When Ru4AlSn3 [Im-3m] is calculated with DFT (PBEsol), the average volume per atom is 15 A^3/atom.

When TaNbRu [Fmmm] is calculated with r2SCAN meta-GGA, the D(E) averaged from about 0.2 eV below to about 0.2 eV above EF is 0.933 states/eV per atom, the orientationally averaged unscreened plasma frequency is 3.515 eV and the bulk resistivity × MFP, directional mean is 13.85 10⁻¹⁶ Ω m².

We ran DFT (PBEsol) on Y2NiN2 [I4/mmm] and found that its formation energy per atom is -1.4 eV/atom.

When Sc4CNO2 [I4/mmm] is calculated with DFT (PBEsol), the bulk modulus B is 196 GPa.

When Sr2PtP [Amm2] is calculated with HSE06 hybrid DFT, the frequency of the lowest Γ-point optical mode (negative values denote imaginary frequencies) is 59.62 cm^-1.

We ran r2SCAN meta-GGA on In4Ga2As3Sb3 [P3m1] (ε_[1-100] = +0.5%, uniaxial) and found that its frequency of the lowest Γ-point optical mode (negative values denote imaginary frequencies) is 25.77 cm^-1.

We ran HSE06 hybrid DFT on SrCuSi [P4/nmm] and found that its calculated energy band gap is 0.0 eV.

We ran TASK on LiIrTe2 [P-3m1] and found that its calculated Eg^dir is 0.967 eV.

When NaBiTi2O6 [P4mm] is calculated with DFT (PBEsol) (remark: without LO-TO splitting), the top zone-centre optical mode is 788 cm^-1.

We ran DFT (PBEsol) on Hf2GaN [R3m] (under an applied pressure of 7.5 GPa) and found that its 300 K lattice-scattering resistivity in the basal plane is 16.73 uOhm cm, its phonon-limited resistivity along the c axis at 300 K is 30.93 uOhm cm, its electron-phonon coupling strength λ is 0.321 and its electronic mean free path ℓ at 300 K is 8.242 nm.

We ran PET-OMat-S (machine-learned potential) on ordered HfTe0.5Se0.5 [Pc] and found that its average volume per atom is 22 A^3/atom.

When AgCu2I4 [P-42m] (-2.4% (001) biaxial strain) is calculated with optPBE-vdW (remark: doubtful: the average over energy may be far from the value at the Fermi level itself, and can even change the other way), the D(E) averaged from about 0.2 eV below to about 0.2 eV above EF is 0.759 states/eV per atom.